Calculated properties

DFT-PBEsol gives antipolar Pbca-HfO2 with 6.25% of the host cations replaced by indium and 1.56% of the oxygen sites left vacant to compensate (on a (001) polar-phase template at +2% epitaxial strain, in its own energetically favored orientation, one Hf30In2O63 quasirandom configuration) (remark: not checked against measurements) an energy referenced to the polar Pca21 film of -19.1 meV per formula unit.

transition-state theory with Eckart tunneling on PBE0-D3(BJ)//ωB97X-D3(BJ) predicts that the homogeneous gas-phase reaction of the Ti(CH3CH(CH3)O)4 precursor with SiH4 (silylated product Ti(CH3CH(CH3)O)3(SiH3), byproduct CH3CH(CH3)OH) (remark: not checked against measurements) has a log10 k_HPL at 100 °C (k in cm³/molecule/s) of -33.3, a log10 k_HPL at 200 °C (k in cm³/molecule/s) of -29.1, a log10 k_HPL at 300 °C (k in cm³/molecule/s) of -26.3 and a log10 k_HPL at 400 °C (k in cm³/molecule/s) of -24.3.

ωB97X-D3(BJ) predicts that gaseous Sc(tBu)Cl2⁺ (doublet, rearranged, cation of: (tert-butyl)dichloroscandium) has a zero-point energy of 3.297 eV.

DFT (r2SCAN) gives Ti on Si's site near the interface of SiO2 on the polar faces of 4H-SiC (1.3 Å into the 4H-SiC from interface 2, the C face, (000-1), of 4H-SiC against SiO2, at a site bonded to 4 C) (remark: one site in one model; one charge is only metastable; includes a wider rearrangement of the stack) a thermodynamic charge-state transition energy (+2/+1) measured from the valence band top of 4H-SiC of -1.16 eV.

LAK ΔSCF on r2SCAN geometries predicts that a Ga atom (neighbours O at 1.83, 1.88 and 1.90 Å; H at 1.56 Å; nearest metal Ga at 3.00 Å; 1.56 Å from the defect) at interstitial H (charge -1; as H on metal; nearest metals Ga at 1.6 Å, Ga at 2.7 Å, Zn at 3.0 Å, Zn at 3.0 Å and Ga at 3.1 Å) in amorphous ternary oxide containing gallium and zinc in a mole ratio of 2 to 1 (remark: not checked against measurements; a learned potential made the glass; usually not the lowest form at this charge; without the cell's charged background, about 0.2 eV higher per unit of positive charge) has a Ga 2p chemical shift in binding energy, referenced to the average of all Ga sites in the defect-free film of -0.49 eV.

rev-vdW-DF2 predicts that two GaSe-type In2SSe layers, Se-In-In-S (from the bottom) on S-In-In-Se (from the bottom), AbbA BaaB stacked (stacking listed bottom to top, anions in uppercase) (remark: not checked against measurements) has an E_VBM − E_vac (top side) of -6.181 eV and a conduction band edge with respect to the vacuum level above the slab of -5.105 eV.

HSE06 on r2SCAN geometries predicts that an O atom (neighbours Zn at 1.94 Å (which has 5 O), Ga at 1.96 Å (3 O), Zn at 2.02 Å (4 O), Zn at 2.13 Å (4 O); 2.02 Å from the defect) at an O vacancy holding one H (charge -1; as H on metal; the missing O was bonded to 1 Ga and 2 Zn; nearest metals Zn at 1.3 Å, Zn at 2.0 Å, Ga at 2.7 Å, Ga at 3.2 Å and Ga at 3.4 Å) in amorphous Ga-Zn oxide (Ga:Zn = 1:2) (remark: such values missed their lab check; a learned potential made the glass; metals trap two of the electrons, and in HSE06 such forms are almost never as stable as charge +1) has an electric quadrupole coupling constant C_Q of the O-17 nucleus of 1.58 MHz and a η (EFG) of 0.28.

RPBE on r2SCAN geometries gives diffusion of interstitial Mn in SiTi (Pnma) (setting with b shortest and a longest) (remark: not checked against measurements) a diffusion barrier along [010] of 1.30 eV, a migration energy for three-dimensional diffusion of 1.92 eV and a transition-state solution energy of Mn, highest saddle, vs. elemental bulk Mn of 3.99 eV.

rev-vdW-DF2 with HSE06 band edges gives the point defect Mn_{i} in rhombohedral Bi2Te3 (Δμi = 0 for all elements, relative to the elemental phases) (remark: a lower state may be missing; not checked against measurements) a formation energy with the Fermi level at midgap of 0.42 eV and a lowest-formation-energy charge state at midgap of 2 e.

DFT (r2SCAN) gives H_{i}–F_{O} in HfO4Zr (Pc) (1Hf+2Zr-coordinated O site (mean 2.11 Å), net spin polarization 0 μB in the 0 charge state and 1 μB in the -1 charge state) (remark: one charge is never the lowest (negative U); the host also self-traps holes; such energies were too low in their lab check) a vertical PL energy, valence band hole captured by the defect at q = -1 of 3.37 eV.

hybrid DFT (HSE06) predicts that an O vacancy with added S near the interface of amorphous ZrO2 on amorphous Al2O3 (0.1 Å into the amorphous Al2O3 from interface 1) (remark: one site in one model) has a total spin magnetization in charge state +3 of 1 Bohr magnetons, a length of the shortest bond formed by the S atom, with O, charge state +3 of 1.572 angstrom, an IAO charge of the S atom, charge state +3 of 0.51 e and a largest Hirshfeld-projected spin on any one atom, an S atom, charge state +3 of 0.53 Bohr magnetons.

DFT-PBEsol gives the band of the bend of OH bonded to three La (mixed with the bend of OH bonded to Hf and two La; the 3rd highest in wavenumber of 3 such; 6 modes per cell) at the reacting site after the step O-H* + HfCl4 → O-HfCl3* + HCl on hydroxylated h-La2O3(0001) (10.0 OH nm⁻²) (A_cell = 1.2 nm²) (remark: not checked against measurements; one of several forms of this termination; the product may have lower forms; less sure, as it couples to atoms that were held; rough, from few k-points) an in-plane IR intensity per cell (x + y) of 860 km/mol.

RPBE on r2SCAN+rVV10 geometries gives the short-circuited Rh/o-Hf0.5Zr0.5O2/Rh heterostructure (polar Pca2_1 phase, all layers (111)-oriented) (6 cation planes thick, ordered alloy, fcc Rh strained to fit the film, abrupt single-domain model, polarization counted from cubic fluorite, with 1/2 O added for each outermost cation at its top interface, polarized away from the top interface) (remark: not checked against measurements) a top-contact Schottky barrier for electrons minus that of the stoichiometric contact of 0.52 eV.

rev-vdW-DF2 predicts that the reaction Pt(CH2CHCH2)2* → Pt(CH2CHCH2)* + CH2CHCH2* on Si-terminated PtSi(011) (axes b < a < c) precovered with 15.8 Si per nm² (lateral cell area: 1.58 nm²) (remark: this method missed its lab check on clean surfaces' barriers; the surface itself rearranges; the barrier may be far too high, as the path may not begin at the reactant's lowest pose; the search may have missed a lower arrangement of the layer) has an activation energy from the adsorbed reactant of 0.68 eV.

LAK + Landauer transport predicts that the Mo-doped Σ9 (114)[1-10] symmetric tilt grain boundary in bcc W (occupying W lattice sites, 2.35 solutes per nm²) (remark: the same calculation in r2SCAN missed its lab check on pure metals' clean boundaries; may not be converged) has a solute-induced increase in specific grain boundary resistance of 0 fΩ m², a Sharvin-corrected specific resistance of 1.55 fΩ m², a mean probability of electron backscattering at the interface of 54.2 % and a specific Landauer conductance (per unit area) of 0.3505 ×10¹⁵ S/m².

DFT (r2SCAN) predicts that a Ga atom (with a share of the trapped electrons; neighbours O at 1.90, 1.93 and 1.94 Å; nearest metal Ga at 2.62 Å; 1.71 Å from the defect) at an O vacancy with one H 2.3 Å away (charge -1; as H on metal; the missing O was bonded to 1 In and 3 Ga; the metals nearest to the vacant site are Ga at 1.6 Å, Ga at 1.7 Å, Ga at 2.3 Å, In at 2.7 Å and Ga at 3.3 Å) in amorphous ternary oxide containing indium and gallium in a mole ratio of 1 to 2 (remark: not checked against measurements; a learned potential made the glass; metals trap two of the electrons, and in HSE06 such forms are almost never as stable as charge +1; without the cell's charged background, about 0.2 eV higher per unit of positive charge; with the core hole its sign may differ) has an initial-state gallium 1s core-electron binding energy minus its mean value in the film without defects of 0.30 eV and a defect-induced initial-state shift in the Ga 1s binding energy of the same atom of 0.02 eV.

DFT (r2SCAN) gives the point defect Al_{i} in c-Si (+2 charge state with 1 unpaired e⁻) an Al–Si distance to the 4 nearest Si neighbors of 2.48 angstrom, an Al–Si stretching force constant for the 4 nearest Si neighbors of 5.1 eV/Å², an interatomic distance r between Al and its 5th–10th closest Si atoms of 2.76 angstrom and an Al–Si stretching force constant for the 5th to 10th nearest Si atoms of 1.8 eV/Å².

DFT (r2SCAN) gives (Zn, Hf) co-doped layered hexagonal GaN with 8.33% Zn and 8.33% Hf on the cation sites, layers held flat (epitaxial constraint: wurtzite-phase (0001), biaxial strain -2%, single quasirandom configuration, Ga40Zn4Hf4N48) (remark: the same calculation in HSE06 missed its lab check) a calculated bandgap (counting any defect levels) of 1.98 eV.

DFT (r2SCAN) gives an In atom (with a share of the trapped electrons; neighbours O at 2.08, 2.16, 2.24 and 2.33 Å; nearest metal In at 2.91 Å; 1.9 Å from the defect) at an O vacancy with one H 2.5 Å away (charge -1; as H on metal; the missing O was bonded to 2 In, 1 Ga and 1 Zn; the metals nearest to the vacant site are In at 1.8 Å, In at 1.9 Å, Ga at 2.3 Å, Zn at 2.5 Å and Zn at 3.7 Å) in amorphous 1:3:2 indium-gallium-zinc oxide (remark: such values missed their lab check, which had only other elements; a learned potential made the glass; metals trap two of the electrons, and in HSE06 such forms are almost never as stable as charge +1) a ¹¹⁵In C_Q of -225 MHz and a η (EFG) of 0.71.

DFT (r2SCAN) gives oxygen interstitial (O_i) in low-density amorphous InGaZnO4, density 5.24 g/cc (site whose relaxed q = 0 state is a peroxy group, bonds in Å: first O to Ga 1.89 and Zn 2.11, second O to Ga 1.93 and Zn 2.18) (remark: a learned potential made the glass; not checked against measurements, and a related check on crystals missed; a single hole may be bound too weakly; one site in one model; includes a lasting rearrangement of the glass; a lower form of another sort isn't counted; the holes would rather be in the valence band) a (-1/-2) defect level above the top of the valence band of -0.25 eV.

hybrid DFT (HSE06) gives the point defect Sc_{Sn} in tetragonal rutile O2Sn (charge 0, spin 1/2, about Cs symmetry, nucleus: O with 2 Sn at 2.03 to 2.05 Å and 1 Sc at 2.09 Å, 2.95 Å from the atom with the most spin, mean of 2 alike) a p-projected spin magnetization within the atom's PAW sphere of 0.021 electrons.

rev-vdW-DF2 predicts that Al(N(CH3)2)2 adsorbed on Al-terminated θ-CuAl2(001) precovered with 13.7 O per nm² (lateral cell area: 1.46 nm²) (remark: this method missed its lab check on clean surfaces; the surface itself rearranges; the layer rearranges into a lower form than its reference; may include a further rebuilding of the surface) has a formation energy relative to Al(s), CH4(g), NH3(g) and H2(g) of 0.57 eV and an adsorption energy relative to that on the clean surface (positive = destabilized) of -0.92 eV.

LAK on r2SCAN geometries gives an O atom (bonded to 2 In and 2 Zn; 3.92 Å from the defect) at interstitial H (charge -1; as H on metal; nearest metals Zn at 1.7 Å, In at 1.9 Å, Zn at 2.2 Å, Zn at 3.3 Å and In at 3.5 Å) in amorphous 5:1:6 indium-gallium-zinc oxide (remark: such values missed their lab check; a learned potential made the glass; usually not the lowest form at this charge) an electric quadrupole coupling constant C_Q of the O-17 nucleus of -2.97 MHz.

r2SCAN on r2SCAN+rVV10 geometries predicts that an In atom (in CH3In; bonded to C, and to 2 Ti of the surface) of the adsorbed product of the step InMe2* → InMe* + Me* (earlier: InMe3 dissociates at its bond to Me) on clean TiN(100) slab (coverage 0.86 × 10¹⁴ cm⁻²) (remark: the program warned about the relaxation's electronic state; the product may have lower forms) has a ground-state Bader charge of In of 0.53 e, a final-state Bader charge of In, including the core-hole charge of 0.62 e and a change in adsorbate Bader electron population from the ground state to the core-hole state (overestimates electron transfer) of 0.89.

PBE0-D3(BJ)/SMD//B3LYP-D4 predicts that H2PO4⁻ attack on Zn(OH)(H2O)2–OZn(OH)(H2O)2 with Zn–O bond rupture in water (molecular model of indium, gallium, zinc or tin oxides such as IGZO or ITO) (+3 explicit H₂O, c(etchant) = 1 mol/L, metal first coordinates the entering group, alternative to the most favorable path found) (remark: this method missed its lab check; the metal has fewer neighbors than in many solids, so may react far more easily than its film; the metal may hold too few waters; ωB97M-V's barriers on metals are below measured ones; forms with a further bridge, which can be much lower, were left out) has a Δ‡G at 25 °C (greatest increase from the reactants or any preceding local minimum) of 20.2 kJ mol⁻¹.

HISS predicts that Ga-vacancy defect near the interface of a pseudomorphically strained Al0.25Ga0.75N epilayer on GaN(0001) (1.0 Å from interface 2 into the Al0.25Ga0.75N facing the N-polar (000-1) face of GaN, bonded to 4 N) (remark: one site in one model; the defect moves or rebonds away from this site; not converged with the cell's size; the same calculation in HSE06 missed its lab check) has a defect transition level (+4/+3) above EV of GaN of 0.45 eV and a defect transition level (+3/0) above EV of GaN of 1.01 eV.

DFT (r2SCAN) predicts that a Ga atom (bonded to 4 O; 3.82 Å from the defect) at interstitial H (charge -1; as a hydroxyl; nearest metals Ga at 2.3 Å, Ga at 2.5 Å, Ga at 2.6 Å, Zn at 2.7 Å and Ga at 2.9 Å) in amorphous ternary oxide containing gallium and zinc in a mole ratio of 5 to 1 (remark: not checked against measurements; a learned potential made the glass; metals trap two of the electrons; without the cell's charged background, about 0.2 eV higher per unit of positive charge; with the core hole its sign may differ) has an initial-state gallium 1s core-electron binding energy minus its mean value in the film without defects of -0.67 eV and a defect-induced initial-state shift in the Ga 1s binding energy of the same atom of -0.10 eV.

TASK on r2SCAN geometries gives tin-doped cubic BN (space group F-43m), 1.56% B-site substitution, 1.3×10²¹ cm⁻³ (neutral dopants in a periodic supercell, undoped r2SCAN lattice parameters, without SOC) (remark: not checked against measurements) an EF − EC (rigid-band approximation, undoped host at the same electron concentration) of 0.508 eV and a density of states at the Fermi energy for a rigid-band model of the pristine host with equal electron density of 4.1e+21 per eV per cm³.

rev-vdW-DF2//r2SCAN+rVV10 gives HfCp(NMe2)3 adsorbed on Si0.5Ge0.5(100), with OH on each dimer's Si and H on its Ge, on alternate sides of the row (adsorbed as the whole molecule, 0.82 per square nanometre) (remark: not checked against measurements; one random arrangement of the alloy) an Ead (negative values indicate attraction to the surface) of -0.95 eV.

r2SCAN+rVV10 predicts that EtSH adsorbed on GaN(10-10), with one F on each top Ga and one H on each top N (adsorbed as the whole molecule, 1.01 per square nanometre) has a length of the shortest N-H···S H-bond, measured from the surface H atom to the acceptor of 2.53 angstrom.

hybrid DFT (HSE06) gives the point defect O_{Te} in alpha-GeTe (R3m) a d_min(O–Ge), q = -4 of 1.92 angstrom and a Δr(O) from the lattice site, q = -4 of 1.33 angstrom.

r2SCAN+rVV10 predicts that Re5/MoS2 monolayer, freestanding, with 1 in 16 top S atoms vacant (lowest-lying isomer found, unreacted with the support) (remark: this method missed its lab check; rests on an intact structure that is metastable against reacting with the surface) has an excess energy per atom relative to the bulk metal of 2.82 eV and an energy released per atom on forming the adsorbed cluster from free gas-phase atoms (positive if exothermic) of 5.14 eV.